DFT results

According to r2SCAN, MgAg$_{2}$Au in F$\bar{4}$3m, No. 216 has an imaginary dielectric function ε$_{2}$ (interband only) at 0.5 eV of 64, an imaginary dielectric function ε$_{2}$ (interband only) at 0.75 eV of 48, an imaginary dielectric function ε$_{2}$ (interband only) at 1 eV of 16, an imaginary dielectric function ε$_{2}$ (interband only) at 1.25 eV of 7.3, an imaginary dielectric function ε$_{2}$ (interband only) at 1.5 eV of 4.0 and an imaginary dielectric function ε$_{2}$ (interband only) at 2 eV of 2.0.
According to r2SCAN, Ca$_{3}$PtGa$_{3}$Si$_{2}$ in P$\bar{6}$2m, No. 189 has an imaginary dielectric function ε$_{2}$ (interband only) at 0.5 eV of 9.9, an imaginary dielectric function ε$_{2}$ (interband only) at 0.75 eV of 7.1, an imaginary dielectric function ε$_{2}$ (interband only) at 1 eV of 16, an imaginary dielectric function ε$_{2}$ (interband only) at 1.25 eV of 23, an imaginary dielectric function ε$_{2}$ (interband only) at 1.5 eV of 30 and an imaginary dielectric function ε$_{2}$ (interband only) at 2 eV of 23.
At the r2SCAN level, La$_{2}$MgGe in P4/mmm, No. 123 shows a cell volume per atom of 29 Å³/atom.
According to r2SCAN+U, ZnMnO(AsO$_{4}$) in Pnma, No. 62 has an occupation n_4p per As atom of 1.2, a centroid of the occupied As 4p PDOS (E$_{VBM}$ = 0) of -6.20 eV, an occupation n_2p per O atom of 5.1 and a centroid of the occupied O 2p PDOS (E$_{VBM}$ = 0) of -3.85 eV.
At the r2SCAN shifted to the HSE06 gap level, BiBO3 in Pna21 shows a refractive index in the long-wavelength limit of 2.08, a high-frequency dielectric constant of 4.34, a 589 nm refractive index of 2.14, a birefringence in the long-wavelength limit of 0.076, a birefringence at a wavelength of 589 nm of 0.090 and a reciprocal dispersive power of 26.
According to r2SCAN+rVV10 shifted to the HSE06 gap, (NO2)SbF6 in Cmmm has a direct-transition absorption onset at α = 1 × 10⁴ cm⁻¹ of 6.29 eV, a computed onset energy in excess of the band gap E$_{g}$ of 0.20 eV, a direct-transition absorption onset at α = 10 × 10⁴ cm⁻¹ of 6.38 eV, a 589 nm absorption coefficient due to k-conserving transitions of 0.00 per μm and an ideal solar cell efficiency for a 0.5 μm thick absorber with direct absorption only of 0.0 %.
According to r2SCAN, Ti$_{4}$CrSb$_{2}$ in I4/mcm, No. 140 has a magnetic polarization J of 0.024 T and a spin polarization P at the Fermi energy of 2 %.
According to r2SCAN, Ce$_{3}$Os in Pnma, No. 62 has a ρλ figure of merit along the worst transport axis of 33.3 ×10⁻¹⁶ Ω m² and a current spin polarization of -45 %.
At the r2SCAN + spin-orbit coupling level, LiCu$_{3}$ZrSe$_{4}$ in P$\bar{4}$3m, No. 215 shows a Δ$_{SO}$ of 0.032 eV, a spin-orbit-induced spin splitting in the valence band of 0.00 meV and a spin splitting Δ$_{CB}$ of 0.00 meV.
At the r2SCAN+rVV10 level, KInSe in Cmcm, No. 63 shows an average electron effective mass of 0.13 mₑ.
According to r2SCAN, Ba$_{3}$AgBiO$_{6}$ in R$\bar{3}$c, No. 167 has an average electron effective mass of 0.52 mₑ.
According to HSE06, Ca$_{2}$RuAuN in P4/mmm, No. 123 has a computed band-gap energy (incl. SOC) of 0.00 eV.
According to r2SCAN, Ca$_{5}$ScAu$_{6}$ in Cmmm, No. 65 has a Ca 3d contribution to N(E$_{F}$) in states per eV per Ca atom of 0.55, a Sc 3d contribution to N(E$_{F}$) in states per eV per Sc atom of 1.35 and an Au 5d contribution to N(E$_{F}$) in states per eV per Au atom of 0.059.
According to r2SCAN, CrCu$_{4}$Sn in F$\bar{4}$3m, No. 216 has an electric field gradient V$_{zz}$ at Cr of 0.00 ×10²¹ V/m², an electric field gradient V$_{zz}$ at Cu of -5.59 ×10²¹ V/m², a Cu-site field-gradient asymmetry parameter of 0.00, a modulus of the copper nuclear quadrupole coupling e²Qq/h of 29.7 MHz, a highest ν$_{NQR}$(Cu) of 14.9 MHz and an electric field gradient V$_{zz}$ at Sn of 0.00 ×10²¹ V/m².
According to r2SCAN+rVV10, KPuSn$_{2}$Cl$_{8}$ in P$\bar{1}$, No. 2 has an absolute value of the spin moment μ$_{S}$ at the Pu site (SOC included) of 4.55 μ_B and a net spin moment with SOC of 4.85 μB per formula unit.
According to r2SCAN, AuZn2 in Cmcm has a real part of the dielectric function at 633 nm of -22 and an ε″(633 nm) of 21.